DFT results

- L12 Pd3Sn (space group Pm-3m), +3% (110) biaxial strain, out-of-plane dimension fixed: MACE-MPA-0 (machine-learned potential) (remark: without LO-TO splitting) highest-frequency Γ mode without LO–TO splitting 165 1/cm
- InGaZnO4 (space group R3m), [1-100] axis strained uniaxially by -0.75%: DFT-PBEsol (remark: without LO-TO splitting) highest-frequency Γ mode without LO–TO splitting 626 1/cm
- Rb2PtSe2 (space group Immm): B3LYP (remark: without LO-TO splitting) highest-frequency Γ mode without LO–TO splitting 204 1/cm
- LaAuGa2 (space group R-3m), under biaxial strain of -3% in the (0001) plane: DFT-r2SCAN (remark: without LO-TO splitting) highest-frequency Γ mode without LO–TO splitting 200 1/cm
- Ag2LiSbTe4 (space group I-42m): DFT-r2SCAN (remark: without LO-TO splitting) highest-frequency Γ mode without LO–TO splitting 286 1/cm
- SnSiO4 (space group Cmmm), +1.5% shear strain between [001] and [010]: DFT-r2SCAN (remark: without LO-TO splitting) highest-frequency Γ mode without LO–TO splitting 859 1/cm
- ScCdGaAl (space group Pmmm): SevenNet-l3i5 (machine-learned potential) (remark: without LO-TO splitting) highest-frequency Γ mode without LO–TO splitting 227 1/cm
- SrNi2As2 (space group I4/mmm): PET-OMat-S (machine-learned potential) (remark: without LO-TO splitting) highest-frequency Γ mode without LO–TO splitting 223 1/cm